Computed values

[r²SCAN] Fe6CoSi [No. 160]: site magnetic moment (max.) = 2.83 μ_B, magnetization = 2.13 T, magnitude of the spin polarisation P at the Fermi energy = 36 %, energy advantage of parallel spin alignment over the best alternative arrangement = 47 meV per magnetic atom